First-principles data

When Pb2Ni3O8 (C2/m) is calculated with r2SCAN+U, the volume is 13 Å³ per atom.
When CoNi2CuSi4 (R-3m) is calculated with DFT-PBEsol, the shear modulus is 64 GPa and the Young's modulus is 173 GPa.
We ran DFT (r2SCAN) on Hf2TiO6 (Pbcn) and found that its calculated band gap is 3.8 eV.
We ran DFT (r2SCAN) on In5ON4 (P-3m1) and found that its formation energy is -0.3 eV per atom.
We ran DFT (r2SCAN) on Hf2Mn3Co (P4_332) and found that its density is 10.39 g/cm³, its energy above competing phases is 34 meV/atom, its cohesive energy is 4.74 eV/atom and its states at Fermi level is 0.37 per eV per atom.
When Hf3Be2C4 (R-3m) is calculated with DFT (r2SCAN), the density is 10.39 g/cm³, the energy above competing phases is 31 meV/atom, the cohesive energy is 7.16 eV/atom and the states at Fermi level is 0.08 per eV per atom.
When ReRuOs (P21/m) is calculated with DFT (r2SCAN), the volume is 14 Å³ per atom.
We ran DFT (r2SCAN) on a (01-11) slab of MgAl3 (P3m1) and found that its surface energy is 0.8 J/m².
We ran r2SCAN+rVV10 on Sr3NdO4 (P2/c) and found that its density is 5.91 g/cm³, its energy above competing phases is 41 meV/atom and its states at Fermi level is 0.20 per eV per atom.
When HgCdAsBr (P2/m) is calculated with r2SCAN+rVV10, the magnetic moment is 0.0 μB per atom.
When Ti3Ru2O11 (C2/c) is calculated with HSE06, on the structure from r2SCAN, the electronic permittivity is 9.99.
When Mg2Fe3GeSi2N8 (P1) is calculated with DFT (r2SCAN), the calculated band gap is 0.0 eV.